Calculations on a freestanding (001)-oriented ZrO2 thin film 6 cation layers thick, cut from the ferroelectric orthorhombic Pca2_1 phase (polar axis c, with 1 × (3 O replaced by 2 N) on each face per 27 Å² cell, faces named by its polarization as cut) with r²SCAN+rVV10 (remark: not checked against measurements; the film left that phase as it relaxed, and what it became depends on the search) yield an excess stress per face along the cell's 5.06 Å edge (positive if tensile) of -3.98 N/m, an excess stress per face perpendicular to the cell's 5.06 Å edge (positive if tensile) of -1.09 N/m and a magnitude of the shear excess stress per face along the cell's 5.06 Å edge of 3.90 N/m.